compound; symmetry; system; functional; remark; result; experiment
(02-21) ordered Mg0.5Hg0.5Te surface; R-3m, No. 166; -; r2SCAN+rVV10; -; specific surface energy 0.28 J/m^2; -
P2O5; Fdd2; -; r²SCAN; -; net magnetic moment μ 0.00 μB/atom; -
LuHf2Pt3Sn2Bi; Cmc21; (100) surface; r²SCAN; -; E_vac − EF 3.82 eV; -
Ti3SnC; Cmcm; -; r²SCAN; -; incompressibility 140 GPa; -
Cs6Tl2YTe4F23; P-1, No. 2; -; r2SCAN+rVV10; -; calculated E_gap 1.90 eV; -
TlNbO3; P1, No. 1; -; r²SCAN; -; E_form -2.33 eV per atom; -
LiCu2Mg2Be2Al3S10; P21, No. 4; -; r²SCAN; -; "density ρ 2.69 g/cm³; decomposition energy ΔEd (compound minus competing phases) 27 meV per atom; atomization energy per atom 4.27 eV per atom"; -
LaCu3Al4O12; Im-3, No. 204; -; r²SCAN; -; net magnetic moment μ 0.00 μB/atom; -
Zn3AsTe2; Cmc21; -; r²SCAN; -; "density ρ 5.57 g/cm³; decomposition energy ΔEd (compound minus competing phases) 106 meV per atom; atomization energy per atom 2.32 eV per atom; density of states at the Fermi energy 0.43 per eV per atom"; -
(13-1) MoTeO6 surface; C2/c, No. 15; -; r2SCAN+U; -; adsorption energy E_ads of NH3 on a surface metal or metalloid cation -1.64 eV; -
(011) Tl9GaTi3O12 surface; P21, No. 4; -; r²SCAN; -; specific surface energy 0.12 J/m^2; -
Mg2Sc2Zr2N3; P-3m1, No. 164; -; r²SCAN; the magnetic order is undecided; "largest atomic magnetic moment 0.09 μB; μ_0M_s 0.05 T; magnitude of the spin polarization at the Fermi level 34 %; energy by which FM order is favored over the best competing order 3.6 meV per magnetic atom"; -
(111) SrSn2Bi surface; P4/mmm, No. 123; -; r2SCAN+rVV10; -; E_vac − EF 3.82 eV; -
Ni2Ga3; P-3m1, No. 164; -; r²SCAN; -; "density ρ 7.96 g/cm³; decomposition energy ΔEd (compound minus competing phases) 62 meV per atom; atomization energy per atom 3.93 eV per atom; density of states at the Fermi energy 0.40 per eV per atom"; -
Mg3ZnTe4; P-43m; (210) surface; r2SCAN+rVV10; -; specific surface energy 0.57 J/m^2; -
In2SiB6O12; R-3, No. 148; -; r²SCAN; -; incompressibility 45 GPa; -
Nb4C3; Cmmm, No. 65; -; r²SCAN; -; "density ρ 7.69 g/cm³; decomposition energy ΔEd (compound minus competing phases) 47 meV per atom; atomization energy per atom 7.57 eV per atom; density of states at the Fermi energy 0.39 per eV per atom"; -
Mn5Ge2; Ibam, No. 72; -; r²SCAN; -; "density ρ 6.81 g/cm³; decomposition energy ΔEd (compound minus competing phases) -8 meV per atom; atomization energy per atom 3.58 eV per atom; density of states at the Fermi energy 0.61 per eV per atom"; -
Ca4NiAu3; Cm, No. 8; -; r²SCAN; -; E_form -0.64 eV per atom; -
LiSrAlN2; P2/m, No. 10; -; HSEsol; -; net magnetic moment μ 0.00 μB/atom; -
Cs2SnTeSe2; C2/m, No. 12; -; r2SCAN+rVV10; -; "density ρ 4.35 g/cm³; decomposition energy ΔEd (compound minus competing phases) 14 meV per atom; atomization energy per atom 3.18 eV per atom"; -
(041) CuInTiS3 surface; Cmcm, No. 63; -; r2SCAN+rVV10; -; specific surface energy 0.47 J/m^2; -
(110) andalusite-type Al2GeO5 surface; -; -; r²SCAN; -; specific surface energy 0.77 J/m^2; -
(111) Mo3Ni20B6 surface; Fm-3m, No. 225; NM calculation; GGA-PBEsol; -; specific surface energy 2.45 J/m^2; -
KSc12Mg12B42; P-62m, No. 189; -; r2SCAN+rVV10; -; "weighted surface energy γ̄ (Wulff shape) 0.78 J/m^2; proportion of the equilibrium particle surface occupied by the dominant facet type 78 %; equilibrium morphology flatness 6.49; elongation of the equilibrium crystal habit 1; sphericity Ψ of the equilibrium particle shape 0.55; formation energy ΔEf for a 5 nm crystallite -0.416 eV per atom"; -
KY6O6; I4/mmm, No. 139; -; r2SCAN+rVV10; -; calculated E_gap 0.00 eV; -
ZnTe; -; -; r2SCAN+rVV10; -; "rigidity modulus 25 GPa; Young's modulus 65 GPa"; shear modulus = 23 GPa (polycrystal, 298 K), Young's modulus = 61.1 GPa
Ni2Co2Se5; P63/mmc, No. 194; -; r2SCAN+rVV10; -; E_form -0.29 eV per atom; -
Li2V7Si4S16; P1; -; r2SCAN+rVV10; -; incompressibility 70 GPa; -
GeMo2O6; Pbcn, No. 60; -; r²SCAN; -; E_form -1.95 eV per atom; -
RbNa2PO4; I-42m, No. 121; -; r²SCAN; -; E_form -2.36 eV per atom; -
ordered Hg0.2Cd0.8Se; P3m1, No. 156; -; r2SCAN+rVV10; -; "rigidity modulus 14 GPa; Young's modulus 38 GPa"; -